Simulation summary

compound, space group, theory, bulk elastic modulus [GPa]
HfTe4, No. 124, DFT-r2SCAN, 30
RhCoAs2, No. 31, DFT-PBEsol, 176
InZnSr4, No. 123, DFT-PBEsol, 20
Mg6Ca2SrN6, No. 162, DFT-PBEsol, 105
AlSc2N3, No. 59, PET-OMAD-S (machine-learned potential), 216
GaIn2Cd3P3Se3, No. 8, HISS, 67
Zn2Ag4Ca3Sr3, No. 12, PET-OMAD-S (machine-learned potential), 34
Mo2SiGe, Cmmm, DFT-PBEsol, 200
magnesium pyrovanadate (Mg2V2O7), No. 12, DFT-PBEsol, 114
Hg4CdSSe4, No. 44, PET-OMAD-S (machine-learned potential), 52
SnGeSeTe, R3m, BEEF-vdW, 26
Mn3MoGe2C2, No. 156, DFT-PBEsol, 205
AlGaInSb3, No. 156, DFT-PBEsol, 48
AlAuHf, No. 187, DFT-PBEsol, 146
MgCdZnO3, P63mc, PET-OMAD-S (machine-learned potential), 116
MgCu4Al, F-43m, DFT-PBEsol, 124